Calculated properties

Formula & Space group & Functional & Result \\
\hline
sodium thioarsenate & P4̄2₁c & r2SCAN meta-GGA & energy above the lowest-energy combination of other phases -31 meV per atom \\
TaAlB₄ & P6/mmm & r2SCAN meta-GGA & energy above the lowest-energy combination of other phases 46 meV per atom; DOS at the Fermi level 0.11 per eV per atom \\
CaY2CF4 & R-3m & r2SCAN meta-GGA & energy above the lowest-energy combination of other phases 11 meV per atom \\
HfPd₂Zn & I4/mmm & r2SCAN meta-GGA & energy above the lowest-energy combination of other phases -1 meV per atom; DOS at the Fermi level 0.27 per eV per atom \\